Computed values

| Crystal | Symmetry | System | Theory | Remark | Result |
|---|---|---|---|---|---|
| GaAl4Sb5 | Imm2 | - | RPBE | - | ΔE_H (RPBE) 0.50 eV |
| rhodium silicide (Rh3Si4) | No. 62 | (011) facet | RPBE | - | ΔE_H (RPBE) -0.44 eV; adsorption energy of CO calculated with the RPBE functional -0.842 eV; RPBE-calculated ΔE_ads(H) − ΔE_ads(CO) 0.40 eV |
| Rh2NbGa | I4/mmm | (112) surface | RPBE | - | ΔE_H (RPBE) -0.40 eV; ΔE_S (RPBE) -1.679 eV; hydrogen adsorption energy minus sulfur adsorption energy calculated with the RPBE functional 1.28 eV |
| ordered Hf0.25Zr0.75C(100) surface | No. 221 | - | RPBE | - | ΔE_H (RPBE) -0.46 eV; adsorption energy of OH calculated with the RPBE functional 0.073 eV; RPBE-calculated ΔE_ads(H) − ΔE_ads(OH) -0.54 eV |
| zirconium zinc germanide (ZrZn2Ge2) | No. 63 | (010) facet, slab: large | RPBE | - | ΔE_H (RPBE) 0.09 eV |
| FeB-type HfSi(210) surface | No. 62 | - | RPBE | - | ΔE_H (RPBE) -0.05 eV; ΔE_Cl (RPBE) -1.49 eV; hydrogen adsorption energy minus chlorine adsorption energy calculated with the RPBE functional 1.44 eV |
| Pt3In7 | Im-3m | (111) surface | RPBE | - | ΔE_H (RPBE) 0.06 eV; adsorption energy of CH3 calculated with the RPBE functional 1.19 eV; RPBE-calculated ΔE_ads(H) − ΔE_ads(CH3) -1.13 eV |
| ordered In0.5Al0.5Bi(101) surface | No. 122 | - | RPBE | relaxed again to a volume 9% larger than its try's | ΔE_H (RPBE) 0.24 eV |
| Fe3InSn2 | P6/mmm | (0001) surface | RPBE | - | ΔE_H (RPBE) -0.78 eV; adsorption energy of OH calculated with the RPBE functional -0.45 eV; RPBE-calculated ΔE_ads(H) − ΔE_ads(OH) -0.33 eV |
| Ti2SiAs3 | P-4m2 | (001) surface, slab: large | RPBE | - | ΔE_H (RPBE) -0.24 eV; adsorption energy of OH calculated with the RPBE functional 0.25 eV; RPBE-calculated ΔE_ads(H) − ΔE_ads(OH) -0.49 eV |
| ScCoSn intermetallic | No. 62 | (101) facet | RPBE | - | ΔE_H (RPBE) -0.80 eV; adsorption energy of OH calculated with the RPBE functional -1.56 eV; RPBE-calculated ΔE_ads(H) − ΔE_ads(OH) 0.77 eV |
| vanadium selenide (V5Se4) | No. 12 | (20-1) facet | RPBE | - | ΔE_H (RPBE) 0.48 eV; adsorption energy of OH calculated with the RPBE functional -0.32 eV; RPBE-calculated ΔE_ads(H) − ΔE_ads(OH) 0.81 eV |